Simulation summary

Na2IrCuH6 in P-3m1
functional: DFT-r2SCAN
magnitude of the Ir quadrupole coupling constant: 53.9 MHz
highest zero-field quadrupole resonance frequency of the Ir nuclei: 26.9 MHz